According to B3LYP-D4/C-PCM with no outer waters, [Co(C2H4NO2)(H2O)4]+ in water (octahedral, quartet, ligand bound by 1 O on N and 1 carbonyl O, protonated at amide N; ligand, in any protonation state: acetohydroxamate) has a bond length from Co to the ligand's O on N of 2.010 Å, a bond length from Co to the ligand's carbonyl O of 2.106 Å, a shortest Co–OH2 bond length of 2.137 Å and a maximum Co–O(water) bond length of 2.174 Å.

According to B3LYP-D4/C-PCM with no outer waters, the dication [Co(NH2OH)2(H2O)4]²⁺ in water (octahedral, quartet, ligand bound by 1 O on N and 1 amine N, protonated at O on N and amine N; ligand, in any protonation state: hydroxylamine) has a bond length from Co to the ligand's O on N of 2.042 Å, a Co–N(amine) bond length of 2.155 Å, a shortest Co–OH2 bond length of 2.126 Å and a maximum Co–O(water) bond length of 2.170 Å.